Within SCAN+rVV10, ZnGeO3 (space group P21/m) (remark: doubtful: it includes the strain energy of another functional's geometry) is found to have an E_form of -1.8 eV atom⁻¹.
CoHf3O (space group Cmcm) was studied in GGA-PBEsol, where its E_form equals -1.3 eV atom⁻¹.